Computed values

* intermetallic Ba2PdCu (No. 160): TPSS density of states within about 0.2 eV of the Fermi level 0.900 states/eV per atom
* ScCu2Ga4 (R-3m), on the lattice of ScIr2Ga4: GGA-PBEsol density of states within about 0.2 eV of the Fermi level 0.346 states/eV per atom
* intermetallic ZrTaAl (No. 74): rMS-RPBEl density of states within about 0.2 eV of the Fermi level 0.889 states/eV per atom
* strontium calcium cobalt germanide SrCaCo4Ge4 (No. 65): r²SCAN density of states within about 0.2 eV of the Fermi level 0.372 states/eV per atom
* intermetallic Zr2NiPb (No. 11): r2SCAN+rVV10 density of states within about 0.2 eV of the Fermi level 0.879 states/eV per atom
* yttrium titanium nitride YTi2N3 (No. 139), at the lattice parameters of YZr2N3: r²SCAN density of states within about 0.2 eV of the Fermi level 0.445 states/eV per atom
* fluorite-type nickel disilicide, (110) biaxial strain, ε = +0.75%: optPBE-vdW density of states within about 0.2 eV of the Fermi level 0.309 states/eV per atom, mean Fermi velocity 7.010 10⁵ m/s, energy relative to the unstrained cell 0.776 meV/atom, mean in-plane stress, positive in tension 1.381 GPa
* scandium cobalt boride ScCo3B2 (No. 191): WC density of states within about 0.2 eV of the Fermi level 0.508 states/eV per atom
* intermetallic Ta7Cr (No. 65): GGA-PBEsol density of states within about 0.2 eV of the Fermi level 1.261 states/eV per atom
* gold indium palladium antimonide Au2In2PdSb (No. 160): r²SCAN density of states within about 0.2 eV of the Fermi level 0.397 states/eV per atom
* Ag4AuSn (C2), -3.6% uniaxial strain along [001]: r2SCAN+SOC density of states within about 0.2 eV of the Fermi level 0.272 states/eV per atom, uniaxial stress, positive in tension -2.406 GPa
* AlAs2Bi2Ga3 (No. 35): WC density of states within about 0.2 eV of the Fermi level 0.040 states/eV per atom
* W3Mn (Cmmm): vdW-DF-cx density of states within about 0.2 eV of the Fermi level 0.680 states/eV per atom, mean Fermi velocity 4.623 10⁵ m/s, spin polarisation near the Fermi level 30.28 %, largest spin moment on one atom 1.672 μB
* Zn5AgSi (P4/mmm): HISS density of states within about 0.2 eV of the Fermi level 0.180 states/eV per atom
* lanthanum platinum gallium germanide LaPt2GaGe (No. 107): r2SCAN+SOC density of states within about 0.2 eV of the Fermi level 0.679 states/eV per atom
* intermetallic NbZn2Al (No. 123): r²SCAN density of states within about 0.2 eV of the Fermi level 0.216 states/eV per atom, mean Fermi velocity 7.126 10⁵ m/s, Drude plasma energy (mean over directions) 4.882 eV, Drude plasma energy (in the basal plane) 4.919 eV, Drude plasma energy (along c) 4.808 eV, resistivity times mean free path, ρλ (mean over directions) 17.96 10⁻¹⁶ Ω m²
* ruthenium palladium phosphide RuPdP (No. 216): HSEsol density of states within about 0.2 eV of the Fermi level 0.308 states/eV per atom, mean Fermi velocity 9.074 10⁵ m/s
* intermetallic AgAl (No. 6): N12 density of states within about 0.2 eV of the Fermi level 0.288 states/eV per atom
* intermetallic NbMo2 (No. 129): LAK density of states within about 0.2 eV of the Fermi level 0.463 states/eV per atom
* GeHfN2O (No. 107), at the lattice parameters of HfZrN2O: r²SCAN density of states within about 0.2 eV of the Fermi level 0.060 states/eV per atom
* OPTiY (No. 129): r²SCAN density of states within about 0.2 eV of the Fermi level 0.413 states/eV per atom
* lanthanum lithium copper silicide La2LiCuSi2 (No. 187): HSE density of states within about 0.2 eV of the Fermi level 0.132 states/eV per atom, shear modulus (Hill average) 49.80 GPa, Young's modulus (Hill average) 120.9 GPa, elastic constant C11 148.1 GPa, elastic constant C12 34.15 GPa, elastic constant C13 42.78 GPa
* Cl2Fe2OS2Sr2 (No. 139): v2-sregTM density of states within about 0.2 eV of the Fermi level 0.498 states/eV per atom, spin polarisation near the Fermi level -36.76 %, largest spin moment on one atom 3.498 μB
* lead selenide Pb3Se4 (No. 12), at the lattice parameters of Sn3Se4: HSE density of states within about 0.2 eV of the Fermi level 0.361 states/eV per atom